Computed values

compound; symmetry; case; lab value; method; remark; magnetic moment [Bohr magnetons per atom]
ReFe2Al; F-43m; same cell size and shape as MnFe2Al; -; LDA (VWN); -; 0.69
rhombohedral BiFeO3; R3c; -2% biaxial strain in the (11-20) plane; BiFeO3 (perovskite): saturation moment per atom 0.01 μB (in a saturating field, 5 K, weak ferromagnetism of canted antiferromagnet, epitaxial film, SQUID magnetometry); DFT (PBEsol); -; 0.00
NaVF3; Imma; -; -; HSE06 hybrid DFT; -; 0.60
CoFe; C2/m; +3% biaxial strain in the (001) plane; unstrained CoFe (Pm-3m): saturation moment per atom 2.5 μB (0 K); rMS-RPBEl; -; 2.07
FeAg2CuO4; P2/m; -; -; r2SCAN meta-GGA; -; 0.37
Ag2MnGeSe4; I-42m; -; -; DFT-LDA; -; 0.62
MnAl2Ge; Cmcm; (010) biaxial strain, ε = -3%; -; SCAN+rVV10; -; 0.24
V2W2S7Te; P3m1; -; -; OFR2; -; 0.15
ordered VS1.5Se0.5; P3m1; -; -; LDA (VWN); -; 0.00
BaVSe2H; P4/mmm; -; -; HSE06 hybrid DFT; not the ground state; 0.00
MgTaCo4Ga2; P4/mmm; +1.5% axial strain in the [110] direction; -; r2SCAN meta-GGA; -; 0.20
Ru11Si5; Pm-3m; -; -; PBEsol+SOC; -; 0.19
Na3Mn2BiO6; C2/m; at 10 GPa; -; HSE06 hybrid DFT; -; 0.00
Re5FeCo4; P4/mmm; -; -; DFT (PBEsol); doubtful; 0.03
Mn2Fe2Co3; Cm; -; -; DFT (PBEsol); -; 1.65
PrPd2In; Fm-3m; same cell size and shape as PrAg2In; -; DFT (PBEsol); -; 0.54